La1 Rh1 Sn2 [Cmcm] | r²SCAN | calculated density: 8.17 g/cm3 | ΔE vs. competing phases: -19 meV/atom | cohesive energy per atom: 4.82 eV/atom | N(E_F): 0.45 per eV per atom
SmB3O6 [C2] | r²SCAN | calculated density: 4.20 g/cm3